Computed values

* (-111)-oriented monoclinic HfO2 after surface hydroxylation (2.3 × 10¹⁴ terminal and 2.3 × 10¹⁴ bridging OH groups/cm²), Hf atom (in C13H17HfO; bonded to O and 10 C, and to O of the surface) of the adsorbed product of the step O-H* + Hf(MeCp)2Me(OMe) → O-Hf(MeCp)2(OMe)* + CH4, coverage 0.76 × 10¹⁴ cm⁻²: r2SCAN ΔSCF on r2SCAN+rVV10 geometries (remark: its lab check passed, but had no case like this; its calibration, in a metal, may not carry over; the product may have lower forms; less sure for a transition metal in a compound) binding energy Eb of the hafnium 4f7/2 level with respect to the vacuum level of the surface without adsorbates (calibrated to one measured line) 21.42 eV